First-principles data

- pyrite-type O2Rh(110) surface, 10.2 Å thin film: DFT-HSE06 (remark: doubtful: it includes the strain energy of another functional's geometry) surface energy per unit area 1.7 J m⁻²
- Au3Cu (Pmmn), (001) surface, 9.8 Å film: HSE12s (remark: doubtful: it includes the strain energy of another functional's geometry) surface energy per unit area 0.9 J m⁻²
- Nb2Fe intermetallic (I4/mmm, No. 139), (100)-oriented surface, 4.7 Å thin film: DFT-r2SCAN surface energy per unit area 2.5 J m⁻²
- scandium rhodium boride (Sc2Rh6B) (Fm-3m, No. 225), (111)-oriented surface, 13.7 Å thin film: DFT-PBEsol surface energy per unit area 2.4 J m⁻²
- Ag8In intermetallic (I4/mmm, No. 139), (001)-oriented surface, 4.1 Å thin film: HSEsol (remark: doubtful: it includes the strain energy of another functional's geometry) surface energy per unit area 1.0 J m⁻²
- AgCu9 (P4/m), (101) surface, 12.2 Å film: EAM (force field) surface energy per unit area 1.5 J m⁻²
- lanthanum oxide (LaO2) (C2/m, No. 12), (010)-oriented surface, 8.2 Å thin film: DFT-PBEsol surface energy per unit area 1.0 J m⁻²
- KTlS (P21/m), (100) surface, 5.6 Å film: DFT-PBEsol surface energy per unit area 0.2 J m⁻²
- YbGa (Pm-3m), (110) surface, 12.4 Å film: MS-PBEl (remark: doubtful: it includes the strain energy of another functional's geometry) surface energy per unit area 0.8 J m⁻²
- niobium molybdenum ruthenium carbide (NbMoRuC) (P-6m2, No. 187), (11-20)-oriented surface, 4.5 Å thin film: DFT-HSE06 (remark: doubtful: it includes the strain energy of another functional's geometry) surface energy per unit area 2.8 J m⁻²
- RuCo2Ag intermetallic (P3m1, No. 156), (11-20)-oriented surface, 3.9 Å thin film: DFT (LDA) (remark: doubtful: it includes the strain energy of another functional's geometry) surface energy per unit area 2.8 J m⁻²
- Pt2Pd3Zn2 intermetallic (C2/m, No. 12), (100)-oriented surface, 8.7 Å thin film: DFT-PBEsol surface energy per unit area 2.0 J m⁻²